Calculated properties

gas-phase dissociative ionization e⁻ + Te(NMe2)(OH) → Te(OH) + NMe2⁺ + 2 e⁻ by ωB97M-V//ωB97X-D3(BJ) (remark: not checked against measurements; a ground state's spin is unsure; the ion is taken intact, though it has a lower isomer) -> thermochemical threshold energy at 0 K 10.76 eV
gas-phase dissociative electron attachment e⁻ + Mg(NH2)(OtBu) → Mg(OtBu) + NH2⁻ by PBE0-D3(BJ)//ωB97X-D3(BJ) (remark: not checked against measurements) -> thermochemical threshold energy at 0 K 2.79 eV
gas-phase dissociative electron attachment e⁻ + SiCl2(NEt2) → SiCl2 + NEt2⁻ by ωB97M-V//ωB97X-D3(BJ) (remark: not checked against measurements) -> thermochemical threshold energy at 0 K 1.43 eV
the gas-phase dissociative electron attachment e⁻ + SiEt(NMe2)3 → SiEt(NMe2)2 + NMe2⁻ by B2GP-PLYP-D3(BJ)//ωB97X-D3(BJ) (remark: not checked against measurements) -> thermochemical threshold energy at 0 K 3.68 eV